Computed values

N occupying the oxygen site in amorphous 10:1:1 In-Ga-Zn oxide, defect charge 0, one N–Ga bond (1.93 Å) and two N–In bonds (2.21, 2.33 Å)
functional: DFT (r2SCAN)
remark: a learned potential made the glass
Bader effective charge of that N: -1.14 e

single N-for-O substitution in an amorphous InGaZnO4 model obtained by cooling at 270 K ps⁻¹, defect charge 0, one N–Ga bond (1.90 Å) and two N–In bonds (2.18, 2.34 Å)
functional: DFT (r2SCAN)
remark: a learned potential made the glass
Bader effective charge of that N: -1.13 e

N_O in amorphous Ga-Zn oxide (Ga:Zn = 1:1), q = 0, d(N–Ga) = 1.88, 1.92 Å, d(N–Zn) = 1.96 Å
functional: DFT (r2SCAN)
remark: a learned potential made the glass
Bader effective charge of that N: -1.18 e

N occupying the oxygen site in amorphous 5:1:3 In-Ga-Zn oxide, defect charge 0, one N–Zn bond (1.87 Å) and two N–In bonds (2.07, 2.10 Å)
functional: DFT (r2SCAN)
remark: a learned potential made the glass
Bader effective charge of that N: -1.11 e

N occupying the oxygen site in amorphous 2:3:1 In-Ga-Zn oxide, q = 0, d(N–Ga) = 1.90, 1.90 Å, d(N–In) = 2.19 Å
functional: DFT (r2SCAN)
remark: a learned potential made the glass
Bader effective charge of that N: -1.13 e

N occupying the oxygen site in amorphous 2:1:1 In-Ga-Zn oxide, q = 0, d(N–Ga) = 1.85, 1.90 Å, d(N–In) = 2.12 Å
functional: DFT (r2SCAN)
remark: a learned potential made the glass
Bader effective charge of that N: -1.20 e

N_O in amorphous In-Zn oxide (In:Zn = 1:1), charge 0, with N bonded to Zn at 1.97 Å, In at 2.19 Å, In at 2.21 Å, In at 2.27 Å
functional: DFT (r2SCAN)
remark: a learned potential made the glass
Bader effective charge of that N: -1.22 e

N_O in amorphous In-Ga oxide (In:Ga = 1:1), q = 0, d(N–Ga) = 1.91, 1.96 Å, d(N–In) = 2.13 Å
functional: DFT (r2SCAN)
remark: a learned potential made the glass
Bader effective charge of that N: -1.16 e

N_O in amorphous Ga-Zn oxide (Ga:Zn = 2:1), charge state q = 0, N with Ga neighbors at 1.89 Å, 1.90 Å and 1.93 Å
functional: DFT (r2SCAN)
remark: a learned potential made the glass
Bader effective charge of that N: -1.17 e

N_O in amorphous In-Ga oxide (In:Ga = 3:1), charge 0, with N bonded to Ga at 2.05 Å, In at 2.12 Å, In at 2.15 Å, In at 2.39 Å
functional: DFT (r2SCAN)
remark: a learned potential made the glass
Bader effective charge of that N: -1.19 e

N_O in amorphous Ga-Zn oxide (Ga:Zn = 1:5), charge 0, with N bonded to Zn at 1.87 Å, Zn at 2.10 Å, Zn at 2.11 Å, Zn at 2.13 Å
functional: DFT (r2SCAN)
remark: a learned potential made the glass
Bader effective charge of that N: -1.12 e

N occupying the oxygen site in amorphous 2:1:3 In-Ga-Zn oxide, charge 0, with N bonded to In at 2.10 Å, In at 2.23 Å, In at 2.27 Å, Zn at 2.34 Å
functional: DFT (r2SCAN)
remark: a learned potential made the glass
Bader effective charge of that N: -1.18 e

N on O's site in amorphous Ga2O3, charge 0, with N bonded to Ga at 1.86 Å, Ga at 1.90 Å, Ga at 1.94 Å
functional: DFT (r2SCAN)
remark: a learned potential made the glass
Bader effective charge of that N: -1.19 e

N occupying the oxygen site in amorphous 1:2:1 In-Ga-Zn oxide, q = 0, d(N–Ga) = 1.92, 1.94 Å, d(N–Zn) = 2.09 Å
functional: DFT (r2SCAN)
remark: a learned potential made the glass
Bader effective charge of that N: -1.15 e

N_O in amorphous In-Ga oxide (In:Ga = 1:2), defect charge 0, one N–Ga bond (1.95 Å) and two N–In bonds (2.07, 2.13 Å)
functional: DFT (r2SCAN)
remark: a learned potential made the glass; a lower form of another sort isn't counted; the holes would rather be in the valence band
Bader effective charge of that N: -1.21 e

N_O in amorphous In-Zn oxide (In:Zn = 2:1), charge 0, with N bonded to Zn at 2.09 Å, In at 2.18 Å, In at 2.20 Å, In at 2.21 Å
functional: DFT (r2SCAN)
remark: a learned potential made the glass
Bader effective charge of that N: -1.22 e

N occupying the oxygen site in amorphous 4:2:3 In-Ga-Zn oxide, charge 0, with N bonded to Ga at 1.90 Å, Ga at 1.91 Å, In at 2.23 Å, In at 2.40 Å
functional: DFT (r2SCAN)
remark: a learned potential made the glass
Bader effective charge of that N: -1.32 e